Formula & Symmetry & System & Functional & Remark & Top optical phonon [cm⁻¹] \\
\hline
Zn$_2$Ga$_3$ScO$_8$ & R-3m & on the lattice of Zn2Ga3AlO8 & DFT (r2SCAN) & without LO-TO splitting & 744 \\
MgYAlPb$_2$ & P3m1 & - & N12 & without LO-TO splitting & 228 \\
AuSb & P2$_1$/m & - & PET-OMat-S (machine-learned potential) & without LO-TO splitting & 128 \\
Ba$_4$MgS$_5$ & R-3m & - & DFT-PBEsol & without LO-TO splitting & 286 \\
BaCdCu$_2$P$_2$ & P-3m1 & on the lattice of BaMgCu2P2 & PET-OMat-S (machine-learned potential) & without LO-TO splitting & 241 \\
HgZnTe2 & R3m & - & DFT-PBEsol & without LO-TO splitting & 183 \\
BaPb$_2$F$_6$ & Immm & at 7.5 GPa & DFT-PBEsol & without LO-TO splitting & 349 \\
CuSc$_4$AlTe$_8$ & P-42m & on the lattice of CuIn4AlTe8 & HSEsol & without LO-TO splitting & 320 \\